We ran r2SCAN+rVV10 on cesium cobalt vanadium selenide (Cs$_{2}$CoVSe$_{4}$) in Fddd, No. 70 and found that its volume is 31.6 Å³ per atom. We ran r2SCAN on MgAg$_{2}$Zn$_{9}$ intermetallic in R-3m, No. 166 and found that its volume is 15.3 Å³ per atom. We ran r2SCAN on Ca$_{3}$Ge$_{2}$N$_{2}$ in P2$_{1}$/m, No. 11 and found that its volume is 19.0 Å³ per atom. We ran r2SCAN+U on lutetium magnesium iron oxide (Lu$_{2}$MgFeO$_{6}$) in P-1, No. 2 and found that its volume is 11.0 Å³ per atom. When Sc$_{2}$Pd$_{4}$Al$_{3}$ intermetallic in Cmce, No. 64 is calculated with r2SCAN, the volume is 16.6 Å³ per atom. We ran r2SCAN on vanadium ruthenium silicide (VRuSi) in Ima2, No. 46 and found that its volume is 13.4 Å³ per atom. We ran r2SCAN on MnPd5Ag2 in I4/mmm and found that its volume is 15.4 Å³ per atom. We ran r2SCAN on YSc$_{5}$Rh$_{4}$ intermetallic in P4/mmm, No. 123 and found that its volume is 19.0 Å³ per atom. When NiBi intermetallic in Cmcm, No. 63 is calculated with r2SCAN, the volume is 18.7 Å³ per atom. We ran r2SCAN on ScHfAu$_{6}$ intermetallic in Pmm2, No. 25 and found that its volume is 17.9 Å³ per atom. We ran r2SCAN on lanthanum palladium germanide (LaPd$_{3}$Ge) in I4mm, No. 107 and found that its volume is 19.3 Å³ per atom. When samarium cobalt palladium oxide (Sm$_{2}$CoPdO$_{6}$) in P2$_{1}$/c, No. 14 is calculated with r2SCAN+U, the volume is 11.8 Å³ per atom.